{"formula": "surface step acac* → CH₃CCHC(CH₃)O* + O* on the Al-terminated Ni₂Al₃(10-11) surface", "case": "acac: acetylacetonate", "xc": "rev-vdW-DF2", "breaking C-O bond distance at the TS [angstrom]": 1.98, "modulus of the imaginary harmonic frequency of the transition structure on a rigid slab [1/cm]": 161, "q_ads(TS), net Bader charge [e]": -3.95, "zero-point energy contribution to the forward activation barrier [eV]": -0.08}
{"formula": "the reaction HCOOH* → HCO* + OH* on Ru(0001) precovered with 3.1 Me-amd per nm²", "case": "1.59 nm² cell, Me-amd: N,N'-dimethylacetamidinate", "xc": "rev-vdW-DF2", "breaking C-O bond distance at the TS [angstrom]": 2.04, "modulus of the imaginary harmonic frequency of the transition structure on a rigid slab [1/cm]": 202, "q_ads(TS), net Bader charge [e]": -0.85, "zero-point energy contribution to the forward activation barrier [eV]": -0.04}